Interstitial boron at the basal 90° Shockley partial with an carbon core in SiC (space group P6_3mc, hexagonal) (4H polytype, Burgers vector 1/3⟨1-100⟩, line along ⟨11-20⟩, glide plane (0001), core structure: glide set, with the double-period reconstruction, one defect per 12.3 Å of line) was studied in r2SCAN, where its nearest-neighbor distance of B at the dislocation core, charge state -1 equals 1.51 angstrom, its q_Löwdin(B) at the dislocation core, defect charge q = -1 equals -0.14 e, its distance of the lowest-energy site from the dislocation core centre, charge state -1 equals 1.0 angstrom and its percentage excess in Voronoi volume, in the pristine core, at its preferred site in charge state -1 equals -0.5 %.